DFT results

At the rVV10 level, fluorite-type PtGa2 (space group Fm-3m, cubic) (+1% strain applied along the [001] axis) shows a density of states within about 0.2 eV of the Fermi energy of 0.467 states/eV per atom, a Fermi velocity averaged over the Fermi surface of 8.709 10⁵ m/s, an energy difference ΔE with respect to the unstrained lattice of 0.150 meV/atom and a uniaxial stress (+ tensile, − compressive) of 0.259 GPa.